{"compound": "ordered In0.5Ga0.5S0.5Se0.5", "space_group": "P3m1", "system": "isolated sheet, 1-layer slab", "method": "HSE06+D3", "computed smallest direct gap [eV]": 2.292, "hole mass (harmonic mean over directions) [m_e]": 0.294}
{"compound": "PbAl2ZrO6", "space_group": "P-3m1", "system": "(11-20) surface, 5.2 Å film", "method": "HSE06", "computed smallest direct gap [eV]": 3.092}
{"compound": "ordered In0.25Ga0.75P0.25As0.75 (11-20) surface", "space_group": "R3m", "system": "6.1 Å thick film", "method": "PBEsol", "computed smallest direct gap [eV]": 0.549}
{"compound": "CsHS2O7 (001) surface", "space_group": "P-1", "system": "8.6 Å thick film", "method": "PBEsol", "computed smallest direct gap [eV]": 5.407}